| Formula | System | Method | Remark | Ground-state Bader charge of O [e] | Bader charge on core-ionised O, counting the hole's positive charge [e] |
|---|---|---|---|---|---|
| pristine am-InGaZnO$_{4}$ surface | surface O atom (bonded to 2 Zn, and to Si of the adsorbate; 0.1 Å above the adsorbate-free surface's top heavy atom) beside reacted SiH2I2 (split into H2ISi (on O) and I (on Zn)), coverage 0.86 × 10¹⁴ cm⁻² | r2SCAN on r2SCAN+rVV10 geometries | one small patch, and a learned potential made the glass; other products may be lower | -1.48 | -0.88 |